monoclinic HfO2 (P21/c), Mn on Hf's site, charge +2, spin 5/2, about C1 symmetry, nucleus: O with 3 Hf at 2.14 to 2.20 Å, 2.92 Å from the atom with the most spin
functional: r2SCAN on HSE06 geometries
nuclear quadrupole coupling constant of ¹⁷O: -10.8 MHz
Voronoi spin population of the atom: 0.680 electrons

α-quartz SiO<sub>2</sub> (P3<sub>2</sub>21), (B<sub>Si</sub> + P<sub>Si</sub>) complex, charge -1, spin 1/2, about C1 symmetry, nucleus: O with 1 B at 1.46 Å and 1 Si at 1.59 Å, 3.82 Å from the atom with the most spin
functional: r2SCAN on HSE06 geometries
remark: this charge is never the stable one
nuclear quadrupole coupling constant of ¹⁷O: -5.63 MHz
Voronoi spin population of the atom: 0.014 electrons